Calculated properties

Formula  Symmetry  System  Functional  Remark  Quadrupolar coupling constant of ⁹¹Zr [MHz]  Spin-up minus spin-down electron count in the atom's Voronoi cell [electrons]
monoclinic zirconium dioxide  P2₁/c, #14  Hf_Zr–Al_Zr complex, charge 0, spin 1/2, about C1 symmetry, nucleus: Zr with 7 O at 2.03 to 2.33 Å, 2.33 Å from the atom with the most spin  r²SCAN on HSE06 geometries  a lower, rearranged state exists  -33.0  -0.011